{"formula": "Bi3SbTe6", "case": "sheet, -1.2% biaxial strain in its plane", "xc": "DFT-PBEsol", "CBM depth below vacuum [eV]": 4.2}
{"formula": "ordered W0.5Mo0.5S2", "case": "2D sheet", "xc": "PW91", "CBM depth below vacuum [eV]": 4.3}
{"formula": "ordered TiS1.5Se0.5", "case": "2D sheet, uniaxial strain of -2% parallel to the shortest primitive vector", "xc": "DFT (LDA)", "CBM depth below vacuum [eV]": 6.1}
{"formula": "TeMoO6", "case": "sheet", "xc": "DFT-PBE", "remark": "doubtful", "CBM depth below vacuum [eV]": 7.9}
{"formula": "AsP", "case": "2D sheet", "xc": "DFT-r2SCAN", "CBM depth below vacuum [eV]": 3.9}
{"formula": "In3GaSe3S", "case": "sheet, -2.4% biaxial strain in its plane", "xc": "vdW-DF2", "remark": "doubtful", "CBM depth below vacuum [eV]": 4.2}
{"formula": "Bi5SbSeTe8", "case": "sheet", "xc": "DFT-r2SCAN", "CBM depth below vacuum [eV]": 4.4}
{"formula": "SiPH6F", "case": "2D sheet", "xc": "TPSS", "remark": "doubtful", "CBM depth below vacuum [eV]": 2.2}
{"formula": "Sn3ZnO4", "case": "2D sheet, +4.5% in-plane biaxial strain", "xc": "r2SCAN+rVV10", "remark": "doubtful", "CBM depth below vacuum [eV]": 2.7}
{"formula": "ordered HfS0.25Se1.75", "case": "2D sheet", "xc": "DFT-PBEsol", "CBM depth below vacuum [eV]": 5.1}
{"formula": "Bi2Al2As3Cl3", "case": "2D sheet", "xc": "optB88-vdW", "remark": "doubtful", "CBM depth below vacuum [eV]": 4.6}
{"formula": "ZrSnS4", "case": "2D sheet", "xc": "DFT-PBEsol", "CBM depth below vacuum [eV]": 6.3}
{"formula": "Sc2SSeTe", "case": "2D sheet", "xc": "DFT-PBE", "remark": "doubtful", "CBM depth below vacuum [eV]": 4.6}
{"formula": "AgBiCl4", "case": "sheet, +1% uniaxial strain along a shortest lattice vector", "xc": "HSE06@PBE", "CBM depth below vacuum [eV]": 4.3}
{"formula": "GeSb2Se2Te2", "case": "2D sheet, uniaxially strained by +1.5% along a shortest lattice vector, transverse dimensions unchanged", "xc": "DFT (LDA)", "remark": "doubtful", "CBM depth below vacuum [eV]": 5.9}
{"formula": "ZrSnN2Cl2", "case": "2D sheet, -1% in-plane biaxial strain", "xc": "DFT-PBEsol", "CBM depth below vacuum [eV]": 5.6}
{"formula": "BiScSTe2", "case": "2D sheet", "xc": "DFT-r2SCAN", "remark": "doubtful", "CBM depth below vacuum [eV]": 5.1}
{"formula": "SnBiSbTe4", "case": "2D sheet, ε_yy = +3%, other strain components zero, y in-plane and ⊥ shortest lattice vector", "xc": "HSE06@PBE", "CBM depth below vacuum [eV]": 4.5}
{"formula": "PtSSe", "case": "2D sheet", "xc": "DFT-PBE", "remark": "doubtful", "CBM depth below vacuum [eV]": 4.9}
{"formula": "ordered Mo0.25W0.75S2", "case": "2D sheet", "xc": "DFT-PBEsol", "CBM depth below vacuum [eV]": 4.0}
{"formula": "BiSbS3", "case": "2D sheet, +1.5% in-plane biaxial strain", "xc": "DFT-PBE", "remark": "doubtful", "CBM depth below vacuum [eV]": 5.5}
{"formula": "ZrSSe", "case": "2D sheet, +0.8% in-plane biaxial strain", "xc": "HSE06@PBE", "remark": "doubtful", "CBM depth below vacuum [eV]": 4.6}
{"formula": "In6Se5S", "case": "2D sheet, uniaxially strained by +2% along a shortest lattice vector, transverse dimensions unchanged", "xc": "PBE+D3(BJ)", "remark": "doubtful", "CBM depth below vacuum [eV]": 4.4}
{"formula": "ordered GeS0.75Se0.25", "case": "2D sheet, in the Sn4S3Se lattice", "xc": "rev-vdW-DF2", "CBM depth below vacuum [eV]": 4.1}